- trigonal Al3SbAs2 [No. 156], -3% biaxial strain in the (0001) plane: MACE-MPA-0 (machine-learned potential) volume 24 Å³/atom